Calculated properties

Compound	Symmetry	Method	Result	observed
GeS₂	P3₂21	DFT (PBEsol)	density 3.365 g/cm^3; mean NN distance 2.234 Å; lattice parameter a 5.800 Å; c lattice constant 6.949 Å; average distance from Ge to its 4 nearest neighbors 2.239 Å	GeS2 (orthorhombic, Fdd2): density 2.94 g/cm³ (single crystal)
InGa2Al3As2P4	P1	DFT (PBEsol)	density 3.857 g/cm^3; mean NN distance 2.390 Å; lattice parameter a 6.831 Å; unit-cell parameter b 6.851 Å; c lattice constant 6.853 Å; average distance from P to its 4 nearest neighbors 2.395 Å	-
SSeTa₂Te₆W₂	Pm	DFT (PBEsol)	density 9.253 g/cm^3; mean NN distance 2.670 Å; lattice parameter a 6.256 Å; unit-cell parameter b 3.361 Å; c lattice constant 13.72 Å; angle β between the conventional lattice vectors a and c 92.35 degrees	-
Mg2Ge2AsP3	C2	DFT (PBE)	density 3.222 g/cm^3; mean NN distance 2.420 Å; lattice parameter a 12.32 Å; unit-cell parameter b 5.832 Å; c lattice constant 5.877 Å; angle β between the conventional lattice vectors a and c 118.0 degrees	-
AgTl₃	Fm3̄m	DFT (PBEsol)	density 11.79 g/cm^3; mean NN distance 3.207 Å; lattice parameter a 7.407 Å; average distance from Tl to its 8 nearest neighbors 3.207 Å; average distance from Ag to its 8 nearest neighbors 3.207 Å	-
BiO₆SbSr	P312	DFT (PBEsol)	density 6.231 g/cm^3; mean NN distance 2.080 Å; lattice parameter a 5.439 Å; c lattice constant 5.351 Å; average distance from Sb to its 6 nearest neighbors 2.009 Å; average distance from Bi to its 6 nearest neighbors 2.115 Å	-
Ge7C	P-43m	DFT (PBE)	density 5.250 g/cm^3; mean NN distance 2.256 Å; lattice parameter a 5.481 Å; average distance from C to its 4 nearest neighbors 2.131 Å; average distance from Ge to its 4 nearest neighbors 2.417 Å	-
Cl₃F₁₂I	Cm	rev-vdW-DF2	density 3.108 g/cm^3; mean NN distance 1.788 Å; lattice parameter a 14.40 Å; unit-cell parameter b 5.294 Å; c lattice constant 7.383 Å; angle β between the conventional lattice vectors a and c 118.9 degrees	-
CdHgMg₂STe₃	Pmm2	DFT (PBE)	density 4.951 g/cm^3; mean NN distance 2.675 Å; lattice parameter a 4.549 Å; unit-cell parameter b 9.114 Å; c lattice constant 6.282 Å; average distance from Hg to its 4 nearest neighbors 2.777 Å	-
I₂SSb₂Se	Pmc2₁	PBE+D3(BJ)	density 5.651 g/cm^3; mean NN distance 2.763 Å; lattice parameter a 4.082 Å; unit-cell parameter b 10.26 Å; c lattice constant 8.539 Å; average distance from Se to its 3 nearest neighbors 2.734 Å	-
Ga₄NP₃	P4̄3m	DFT (PBE)	density 4.377 g/cm^3; mean NN distance 2.185 Å; lattice parameter a 5.270 Å; average distance from P to its 4 nearest neighbors 2.356 Å; average distance from N to its 4 nearest neighbors 2.083 Å	-
AlAsInN	P3m1	DFT (PBEsol)	density 5.306 g/cm^3; mean NN distance 2.193 Å; lattice parameter a 3.559 Å; c lattice constant 26.34 Å; average distance from N to its 4 nearest neighbors 2.116 Å; average distance from As to its 4 nearest neighbors 2.520 Å	-